PBEsol (partly with r2SCAN force constants) + T-matrix and Boltzmann transport gives Er on Si's site in 3C-SiC (space group F-43m) (charge -1, no free-carrier scattering, 1e20 defects/cm³) (remark: the same calculation in r2SCAN missed its lab check on dopants that give free carriers; the defect's scattering is probably a little low; from a small supercell, whose images affect the defect strongly) a phonon heat conductivity at a temperature of 200 K of 188 W/m·K, a phonon heat conductivity at a temperature of 400 K of 132 W/m·K and a phonon heat conductivity at a temperature of 600 K of 101 W/m·K.

r2SCAN + T-matrix and Boltzmann transport gives substitutional P on the In site in indium gallium zinc oxide (ZnInGaO4) (space group R3m, rhombohedral) (ordered model, charge +2, no free-carrier scattering, 1e20 defects/cm³, averaged over directions) (remark: this method missed its lab check on dopants that give free carriers; the defect's scattering is probably a little low; the real, disordered material conducts heat much less well) a phonon heat conductivity at a temperature of 200 K of 32.0 W/m·K, a phonon heat conductivity at a temperature of 400 K of 14.7 W/m·K and a phonon heat conductivity at a temperature of 600 K of 9.71 W/m·K.

PBEsol (partly with r2SCAN force constants) + T-matrix and Boltzmann transport predicts that a F interstitial in monoclinic gallium(III) oxide (charge -1, no free-carrier scattering, 1e20 defects/cm³, averaged over directions) (remark: the same calculation in r2SCAN missed its lab check on dopants that give free carriers; the defect's scattering is probably a little low) has a phonon heat conductivity at a temperature of 200 K of 22.8 W/m·K, a phonon heat conductivity at a temperature of 400 K of 11.0 W/m·K and a phonon heat conductivity at a temperature of 600 K of 7.33 W/m·K.

r2SCAN + T-matrix and Boltzmann transport predicts that a substitutional Cd impurity in diamond (carbon) (charge -2, no free-carrier scattering, 1e20 defects/cm³) (remark: this method missed its lab check on dopants that give free carriers) has a phonon heat conductivity at a temperature of 200 K of 629 W/m·K, a phonon heat conductivity at a temperature of 400 K of 425 W/m·K and a phonon heat conductivity at a temperature of 600 K of 385 W/m·K.